Simulation summary

gas-phase dissociative ionization e⁻ + BH3(SMe2) → BH3 + Me2S⁺ + 2 e⁻ by PBE0-D3(BJ)//ωB97X-D3(BJ) (remark: not checked against measurements) → thermochemical threshold energy at 0 K 9.68 eV
Heusler ScNi₂Sn, r²SCAN geometry by r2SCAN + SOC + Boltzmann transport with a constant mean free path (remark: the same calculation in r2SCAN missed its lab check) → ordinary weak-field Hall coefficient at 295 K (negative if electron-like) 2.04 ×10⁻¹⁰ m³/C
an isolated pair of neutral B and As atoms, lowest electronic state found, head-on collision, by centre-of-mass energy by scalar-relativistic MP2 (remark: not checked against measurements) → distance of closest approach (at 1 eV) 1.400 Å, distance of closest approach (at 3 eV) 1.334 Å, distance of closest approach (at 10 eV) 1.193 Å, distance of closest approach (at 30 eV) 0.994 Å, distance of closest approach (at 100 eV) 0.735 Å, distance of closest approach (at 300 eV) 0.531 Å
titanium monoaluminide (TiAl) (P4/mmm), substrate-free layer, 0.69 nm thick, parallel to the (111) plane, indices of the four-atom cell, 3 atomic layers, in a competing spin state with moments of up to 0.36 μB that sum to 0.85 μB by PBEsol on rescaled r2SCAN geometries (remark: functionals differ widely on its moments) → relative energy per 6-atom cell (above its spin state with moments of up to 0.11 μB that sum to 0.25 μB) 0.004 eV